Simulation summary

Compound, Symmetry, System, Functional, Result
Ce2Cl5O2, Cmmm, -, PBEsol, average volume per atom 26.1 Å3/atom
AsB4BiSb2, Amm2, "(001)-plane biaxial strain: +1.6%, cell clamped out of plane", HSE06, ⟨dNN⟩ 2.198 angstrom; shortest center-to-vertex distance in the As coordination polyhedron 2.136 angstrom; longest As–neighbour distance in the first coordination sphere 2.224 angstrom
HfFe2In, P4/mmm, -, LDA, C12 121.0 GPa; C13 152.1 GPa; C33 250.6 GPa; C44 100.6 GPa; largest atomic spin magnetic moment 0.539 μB; magneto-crystalline anisotropy energy per atom (positive values indicate an easy axis) 0.033 meV per atom
HgSbAs, P3m1, -, r²SCAN+D3(BJ), E_form 0.05 eV per atom